* SrRhCoSi$_{2}$ [I-4m2], Sn on the Si site, 1 in 10: PET-OMat-S (machine-learned potential) substitutional energy 1.0 eV
* C [Fd-3m], Sb at a substitutional site, 1 in 32: r2SCAN+rVV10 (remark: doubtful: it includes the strain energy of another functional's geometry) substitutional energy 14.9 eV
* Ta2PdSe6 [C2/m], S substituting for Se (site 2 of 3), 1 in 18: r2SCAN+rVV10 (remark: doubtful: it includes the strain energy of another functional's geometry) substitutional energy -0.4 eV
* La2Pt3NiSi4 [C222], Ge substituting for Si (site 2 of 3), 1 in 12: BEEF-vdW (remark: doubtful: it includes the strain energy of another functional's geometry) substitutional energy 0.5 eV
* Mg$_{2}$LaZn$_{3}$ [P6/mmm], Hg on the Zn site, 1 in 18: r2SCAN+rVV10 substitutional energy -0.3 eV
* Zr$_{2}$BiAs [P6$_{3}$/mmc], Pb on the Bi site, 1 in 8: LDA (remark: doubtful: it includes the strain energy of another functional's geometry) substitutional energy 0.7 eV
* Ba$_{3}$Mn$_{2}$WO$_{9}$ [P-3m1], Mg on the Mn site, 1 in 4: HSE06 (remark: doubtful: it includes the strain energy of another functional's geometry) substitutional energy -1.6 eV
* Cd3HgSe2Te2 [Cmm2], S substituting for Te, 1 in 8: r2SCAN substitutional energy -0.4 eV
* Hf$_{2}$V$_{3}$Pt [R-3m], Zn on the Pt site, 1 in 4: vdW-DF2 (remark: doubtful: it includes the strain energy of another functional's geometry) substitutional energy 1.8 eV
* BaCa2MgSe4 [Cmcm], Cl substituting for Se (next to 4 Ca), 1 in 16: PBEsol substitutional energy 0.0 eV
* Ca2SnO4 [Pbam], Y substituting for Ca, 1 in 8: PBEsol substitutional energy -0.2 eV
* ScAgGa [P6$_{3}$/mmc], Hf on the Sc site, 1 in 12: HSE06 substitutional energy 0.7 eV
* Cu3Au-type PtCu$_{3}$, Be on the Cu site, 1 in 24: HSE06 substitutional energy -0.7 eV
* Ba$_{2}$ZnSi$_{3}$ [Fmmm], Cu on the Zn site, 1 in 4: vdW-DF-cx (remark: doubtful: it includes the strain energy of another functional's geometry) substitutional energy -0.2 eV
* NbSi [P2$_{1}$3], Ta on the Nb site, 1 in 16: r2SCAN substitutional energy 0.0 eV
* Ti$_{3}$Cu$_{3}$O [Fd-3m], Ag on the Cu site (6-fold site), 1 in 12: mBEEF (remark: doubtful: it includes the strain energy of another functional's geometry) substitutional energy 0.6 eV
* CsH2I [Pmmn], Cl substituting for I, 1 in 8: WC (remark: doubtful: it includes the strain energy of another functional's geometry) substitutional energy -0.6 eV
* TaSi$_{4}$C$_{5}$ [P3m1], Ga on the Ta site, 1 in 4: r2SCAN substitutional energy -0.3 eV
* Ga4TeSe3 [Pmn21], Ge substituting for Ga (site 3 of 4), 1 in 16: r2SCAN+D3(BJ) substitutional energy 1.8 eV
* La$_{4}$Ti$_{3}$O$_{12}$ [R-3], Au on the Ti site (site 1 of 2), 1 in 6: r2SCAN+D3(BJ)-ATM substitutional energy 11.3 eV
* fergusonite YNbO4 [C2/c], Cd substituting for Y, 1 in 4: HSE06 (remark: doubtful: it includes the strain energy of another functional's geometry) substitutional energy 10.1 eV
* RhCuSe4 [P2/m], Fe substituting for Cu, 1 in 4: PBEsol (remark: doubtful: this method may have relaxed the cell to another structure than the given one) substitutional energy 0.0 eV
* NaC [Immm], Ba on the Na site, 1 in 16: r2SCAN+D3(BJ)-ATM substitutional energy 0.9 eV
* ScAgSe$_{2}$ [R3m], Te on the Se site (6-fold site), 1 in 14: HSE06 substitutional energy 0.6 eV